Calculated properties

Compound & Space group & Case & Theory & Remark & Result \\
\hline
VWGeSi$_3$ (110) surface & P4mm, No. 99 & t$_{film}$ = 6.8 Å & r2SCAN & - & electronic DOS in a window of about ±0.2 eV centered on the Fermi energy 0.786 states/eV per atom \\
Ta$_{10}$W (001) surface & C2/m, No. 12 & t$_{film}$ = 6.2 Å & r2SCAN & - & electronic DOS in a window of about ±0.2 eV centered on the Fermi energy 1.082 states/eV per atom \\
Ba$_2$SrAg (010) surface & Pnma, No. 62 & t$_{film}$ = 5.5 Å & r2SCAN & - & electronic DOS in a window of about ±0.2 eV centered on the Fermi energy 1.179 states/eV per atom \\
LaBi$_3$ (100) surface & I4/mmm, No. 139 & t$_{film}$ = 7.1 Å & r2SCAN+SOC & doubtful & electronic DOS in a window of about ±0.2 eV centered on the Fermi energy 0.578 states/eV per atom \\
Zr$_2$TiGa$_2$ (100) surface & P4/mbm, No. 127 & t$_{film}$ = 3.5 Å & BEEF-vdW & - & electronic DOS in a window of about ±0.2 eV centered on the Fermi energy 1.363 states/eV per atom; spin polarization P close to the Fermi level 21.46 %; maximum spin magnetic moment on a single atom 1.406 Bohr magnetons \\
MgLa$_2$Y & I-4m2, No. 119 & - & HISS & - & electronic DOS in a window of about ±0.2 eV centered on the Fermi energy 1.183 states/eV per atom; avg. Fermi velocity v$_F$ 2.873 10⁵ m/s \\
NbMo$_2$Pt (110) surface & Ama2, No. 40 & t$_{film}$ = 10.2 Å & LDA & - & electronic DOS in a window of about ±0.2 eV centered on the Fermi energy 0.994 states/eV per atom \\
Sc4PdCu2Ga & R-3m & (10-10) surface, 5.3 Å film & GAM & - & electronic DOS in a window of about ±0.2 eV centered on the Fermi energy 1.087 states/eV per atom \\
Zr$_2$Sn (001) surface & Pnma, No. 62 & t$_{film}$ = 4.6 Å & r2SCAN & - & electronic DOS in a window of about ±0.2 eV centered on the Fermi energy 1.090 states/eV per atom \\
CaMgYZn & - & (110) film, about 10 Å thick, with Li for the outermost Ca & PBEsol & - & electronic DOS in a window of about ±0.2 eV centered on the Fermi energy 0.812 states/eV per atom \\
Hf2Pt3 & I4/mmm & (001) surface, 7.3 Å film & PBEsol & doubtful & electronic DOS in a window of about ±0.2 eV centered on the Fermi energy 0.852 states/eV per atom \\
Y3AgZn2 & P4/mmm & (101) surface, 10.1 Å film & WC & - & electronic DOS in a window of about ±0.2 eV centered on the Fermi energy 1.024 states/eV per atom \\
La$_4$CuZn (110) surface & P4/mmm, No. 123 & t$_{film}$ = 5.2 Å & HSE12 & - & electronic DOS in a window of about ±0.2 eV centered on the Fermi energy 0.735 states/eV per atom \\
Sc$_6$SbSe$_5$ (010) surface & C2/m, No. 12 & t$_{film}$ = 5.8 Å & HSE06 & - & electronic DOS in a window of about ±0.2 eV centered on the Fermi energy 0.550 states/eV per atom \\
Ta$_2$Nb$_2$Ru & I4/mmm, No. 139 & - & r2SCAN+rVV10 & - & electronic DOS in a window of about ±0.2 eV centered on the Fermi energy 0.567 states/eV per atom \\
divanadium trisulfide (V$_2$S$_3$) & R-3c, No. 167 & (10-11) slab, t$_{film}$ = 4.6 Å & TM & - & electronic DOS in a window of about ±0.2 eV centered on the Fermi energy 0.489 states/eV per atom; spin polarization P close to the Fermi level -27.81 %; maximum spin magnetic moment on a single atom 1.317 Bohr magnetons \\